Simulation summary

With the Bethe-Salpeter equation (on r2SCAN's bands), we obtain for fluorite ceria a S1 exciton binding energy (BSE) of 0.449 eV, an energy of the first bright exciton relative to the lowest singlet exciton of 79 meV, a total oscillator strength density of the lowest-lying bright exciton of 1.49 per nm³, a lowest bright exciton oscillator strength for optimally polarised light of 1.5 per nm³ and an exciton singlet–triplet splitting of 19.0 meV.